DFT results

According to r²SCAN+rVV10, the band of the Si-H stretch of SiH bonded to three Si (5 modes per cell) at the reacting site before the step Si-H* + MoO2Cl2 → Si-MoO2Cl* + HCl on Si(110), with one H on each top Si atom (1.3 nm² cell) has a harmonic wavenumber of the band's lowest mode of 2140 cm-1, a harmonic wavenumber of the band's highest mode of 2151 cm-1, a harmonic wavenumber (as seen by a field normal to the surface) of 2150 cm-1 and a harmonic wavenumber (as seen by a field parallel to the surface) of 2141 cm-1. At the r²SCAN+rVV10 level, the band of the Si-O stretch of OH bonded to Si (mixed with the torsion of OH bonded to Si; motion of the slab's own bonds; 2 modes per cell) at the reacting site after the step O-H* + Hf(NEtMe)4 → O-Hf(NEtMe)3* + HNEtMe on α-cristobalite SiO2(101) with 4.9 single silanols per nm² (1.6 nm² cell) (remark: such values missed their lab check in r2SCAN+rVV10; the product may have lower forms) shows a harmonic wavenumber of the band's lowest mode of 975 cm-1 and a harmonic wavenumber of the band's highest mode of 980 cm-1.